## LaAuZn2Si (space group Imm2), (100) surface, 12.7 Å film
BEEF-vdW results
calculated energy gap: 0.00 eV